First-principles data

| formula | case | functional | result |
|---|---|---|---|
| an isolated pair of neutral Cu and Br atoms | lowest electronic state found, positive if the Br end is positive | scalar-relativistic r2SCAN | dipole moment at a separation of 0.25 Å 4.96 D; dipole moment at a separation of 0.3 Å 0.73 D; dipole moment at a separation of 0.35 Å 0.75 D; dipole moment at a separation of 0.4 Å 1.01 D; dipole moment at a separation of 0.45 Å 3.84 D; dipole moment at a separation of 0.5 Å 2.22 D |
| gaseous PMe2(SiH3) | - | PBE0-D3(BJ) | electric dipole moment 1.33 D; HOMO level -6.58 eV; calculated ΔE_HOMO-LUMO 6.34 eV; zero-point correction 263.7 kJ/mol; standard molar entropy S°_m(298 K) 349 J/(mol K); ω of the strongest IR band (harmonic) 877 cm⁻¹ |